Simulation summary

Hf3ZrC2Sn2 in #156, (11-20) facet, film thickness 8.3 Å by vdW-DF2 (remark: doubtful: it includes the strain energy of another functional's geometry) → specific surface energy 1.60 J m⁻²
intermetallic LaRhNiAl2 in #129, (1 0 0) facet, film thickness 8.5 Å by PBEsol → specific surface energy 1.56 J m⁻²
intermetallic BaPd2Sn2 in #129, (1 0 0) facet, film thickness 9.5 Å by PET-MAD-S 1.6 (machine-learned potential) → specific surface energy 0.79 J m⁻²
Ga3NAsSb in #44, (0 1 0) facet, film thickness 7.8 Å by r2SCAN → specific surface energy 0.36 J m⁻²
Ge2SeTe in #8, (0 1 0) facet, film thickness 4.0 Å by PET-MAD-S 1.6 (machine-learned potential) → specific surface energy 0.23 J m⁻²
Cd3SSe2 in #186, (10-10) facet, film thickness 7.3 Å by HSEsol (remark: doubtful: it includes the strain energy of another functional's geometry) → specific surface energy 0.33 J m⁻²
Ga3NPAs in Imm2, (010) surface, 3.7 Å film by AM05 (remark: doubtful: it includes the strain energy of another functional's geometry) → specific surface energy 0.51 J m⁻²
ZnIn2SnSb4 in I-42m, (100) surface, 9.6 Å film by r2SCAN → specific surface energy 0.70 J m⁻²